Within DFT (PBEsol), the band of the symmetric Si-C stretch of CH3 bonded to Si (mixed with the motion of the slab's own bonds; one mode per cell) at the reacting site after the step O-H* + SiMe3(NMe2) → O-SiMe2(NMe2)* + CH4 on a-SiO₂ (4.1 OH/nm²) (computational cell 1.5 nm² in area) (remark: not checked against measurements; one small patch, and a learned potential made the glass; the product may have lower forms; less sure, as it couples to atoms that were held) is found to have an infrared intensity (per cell, field normal to the surface) of 3.9 km/mol.